Computed values

AlGa₃O₈Si (space group Cm)
functional: DFT-HSE06
theoretical largest eigenvalue gap in the neighborhood of the Fermi level: 4.974 eV
theoretical ε(lowest unoccupied) − ε(highest occupied): 4.974 eV

BaGe₃Ni (space group Fmm2)
functional: DFT-r2SCAN
theoretical VBM–CBM gap: 0.0 eV

Au₂CoLa₅ (space group Pbam), (010)-oriented surface, 6.2 Å thick film
functional: DFT-r2SCAN
avg. NN distance rNN: 2.856 Å
vertical distance between the film's topmost and bottommost nuclei: 4.941 Å
separation of the closest pair of atoms: 2.683 Å

In₂Pd₄Ti₃ (space group P3̄m1)
functional: SevenNet-l3i5 (machine-learned potential)
cell volume per atom: 17 Å3/atom

AsBiMg₂Rb₂ (space group Imma)
functional: DFT-PBEsol
hole conductivity effective mass (directional harmonic mean): 0.533 m0
E_mix (ref. RbMgAs and RbMgBi, both P4/nmm): 16.28 meV/atom

IrO₄Rb₄ (space group I4/m), (100)-oriented surface, 16.3 Å thick film
functional: DFT-PBEsol
remark: not the ground state
largest on-site spin moment: 1.247 Bohr magnetons

CaGe₄InLa₃Sn (space group Pm)
functional: DFT-r2SCAN
enthalpy of formation: -0.8 eV per atom

LaSb, (110) film, with a thickness of about 15 Å
functional: DFT-HSE06
theoretical VBM–CBM gap: 0.0 eV

Ag₂Ba₂F₂SeTe (space group P4mm), neutral interstitial hydrogen, periodic cell with 32 atoms
functional: r²SCAN+D3(BJ)-ATM
total spin moment per cell: 1 Bohr magnetons
largest on-site spin moment: 0.352 Bohr magnetons

CoHfPt₂ (space group I4/mmm), (100)-oriented surface, 5.8 Å thick film
functional: DFT-PBEsol
surface energy σ: 2.7 J/m²

SrAgCrSe3 (space group P21/m), neutral Sr vacancy, 24-atom cell, from the pure elements
functional: r²SCAN+rVV10
formation energy E_f: 5.5 eV

AgIn₂ (space group Fm3̄m), neutral interstitial oxygen, Ag-rich limit, 24-atom supercell
functional: r²SCAN+rVV10
remark: doubtful
formation energy E_f: -1.1 eV